Simulation summary

Calculations on Mg4SSeTe2 in P4mm with DFT (PBE) yield a theoretical VBM–CBM gap of 1.0 eV.

Calculations on TiMoSeS in P3m1 with DFT (PBEsol) yield an electronic density of states near the Fermi level (within about 0.4 eV) of 0.699 states/eV per atom.

With rVV10, we obtain for a sheet of Bi2Te2S (two layers, turned 180°, Te over S) (remark: doubtful) an ionization energy of 5.3 eV.

With DFT (PBEsol), we obtain for Co4NiPtCu2 in P2/m (2 + 2 superlattice) a V/N of 11 A^3/atom.

Calculations on WSiGe in Pmmn (periodic 2/2 multilayer) with DFT (PBE) yield a Debye temperature derived from elastic moduli of 511.6 K.

With MACE-MPA-0 (machine-learned potential), we obtain for TaVCo6 in Cmme (2 + 2 superlattice) a compression modulus of 210 GPa.

With rSCAN, we obtain for HfZrGeSiO8 in I-4 (1 + 1 superlattice) (remark: doubtful: it includes the strain energy of another functional's geometry) a ΔE_f of -3.2 eV atom⁻¹.

Calculations on GaAlO3 in Cm with SevenNet-l3i5 (machine-learned potential) yield a V/N of 10 A^3/atom.

Calculations on a 2D sheet of InS with PBE+D3(BJ) yield an a-axis lattice constant of 3.860 angstrom, a nearest-neighbor distance averaged over all atoms of 2.531 angstrom and a distance between the outermost atomic planes of 5.189 angstrom.

Calculations on a 2D sheet of Ge2P2Te with PBE+D3(BJ) yield a theoretical VBM–CBM gap of 0.0 eV.

Calculations on MgCdZn2O4 in P3m1 (periodic 1/1 multilayer) with SevenNet-0 (machine-learned potential) yield a compression modulus of 114 GPa.

Calculations on a sheet of TaS2 (two layers, parallel, S over S) with DFT-LDA yield a work function φ of 6.3 eV.

Calculations on ZnCdS2 in P4/mmm (1 + 1 superlattice) with DFT (PBEsol) yield an electronic density of states near the Fermi level (within about 0.4 eV) of 0.128 states/eV per atom.

With DFT (PBE), we obtain for GdScO3 in P3m1 (periodic 3/3 multilayer) a ΔE_f of -3.4 eV atom⁻¹.

Calculations on ordered Cd0.5Hg0.5S in P3m1 with PET-OMat-S (machine-learned potential) yield a V/N of 27 A^3/atom.

Calculations on a 2D sheet of SnBiSbTe4 with PET-OMAD-S (machine-learned potential) (remark: doubtful: it includes the strain energy of another functional's geometry) yield a ΔE_f of -0.2 eV atom⁻¹.

Calculations on Bi2AlRuO6 in R3 (periodic 2/2 multilayer) with r2SCAN meta-GGA yield a magnetic moment of 0.1 μ_B/atom.

With DFT-LDA, we obtain for LiScS2 in P-6m2 a direction-averaged hole mass m_h (harmonic mean) of 0.712 m₀.

Calculations on LaYGe4 in P6/mmm (periodic 2/2 multilayer) with DFT (PBEsol) yield an electronic density of states near the Fermi level (within about 0.4 eV) of 0.532 states/eV per atom.

With DFT (PBEsol), we obtain for cubic LaTiO3 in Pm-3m an electronic density of states near the Fermi level (within about 0.4 eV) of 0.395 states/eV per atom.

With DFT (PBEsol), we obtain for CdMgZn2S4 in P3m1 a direction-averaged hole mass m_h (harmonic mean) of 0.513 m₀.

Calculations on HgGeN2 in P3m1 with DFT (PBEsol) yield a V/N of 14 A^3/atom.

Calculations on Na2BiSbS3Se in Imm2 (periodic 1/1 multilayer) with DFT (PBE) yield a ΔE_f of -0.7 eV atom⁻¹.

Calculations on a 2D sheet of TaSe2 (2L, θ = 180°, Se atop Se) with DFT (PBE) yield an electronic density of states near the Fermi level (within about 0.2 eV) of 0.797 states/eV per atom.